{"compound": "16-formula-unit wurtzite CaO supercell with 1 Be_Ca", "system": "fully relaxed, space group P1", "method": "r2SCAN+rVV10", "remark": "not checked against measurements; the wurtzite cell's phonons weren't tested", "mean bond length of Ca [Å]": 2.308, "effective coordination number of Ca": 4.8, "mean bond length of Be [Å]": 1.616, "effective coordination number of Be": 3}